First-principles data

| formula | space group | case | method | remark | result |
|---|---|---|---|---|---|
| Fe3Ge | Pm-3m | Sb substituting for Ge, 1 in 8 | r2SCAN+rVV10 | - | density of electronic states g(E) within roughly 0.4 eV on either side of the Fermi level 0.453 states/eV per atom; spin polarization P close to the Fermi level -11.07 %; largest atomic spin magnetic moment 2.744 μ_B |
| Al12W | Im-3 | Ti dopant on an Al site, 8.33% Ti doping | HISS+SOC | - | density of electronic states g(E) within roughly 0.4 eV on either side of the Fermi level 0.332 states/eV per atom |
| Mo13Ti3 | Amm2 | Nb dopant on a Mo site (site 6 of 7), 1 in every 26 substituted | r2SCAN | - | density of electronic states g(E) within roughly 0.4 eV on either side of the Fermi level 0.627 states/eV per atom |
| C2SeSnZr4 | P-6m2 | neutral antisite Se on the C sublattice, 32 atoms per supercell | rSCAN | doubtful | density of electronic states g(E) within roughly 0.4 eV on either side of the Fermi level 0.315 states/eV per atom |